Computed values

According to r²SCAN+rVV10, a free-standing (101) film of 8 cation layers cut from polar orthorhombic (Pca21) Hf0.5Zr0.5O2 (polar axis c, Hf and Zr in alternate planes, at +1.5% biaxial strain, with 1 × (OH⁻ added on the positive face and H⁺ added on the negative face) per 38 Å² cell) (remark: not checked against measurements) has a film-center polar displacement along the bulk polar direction divided by the bulk polar displacement of 105 %, a modulus of the in-plane polar displacement uIP (cations relative to anions, slab centre) of 0.200 Å and an out-of-plane cation displacement relative to the anions at the slab centre (towards the positive face) of 0.206 Å.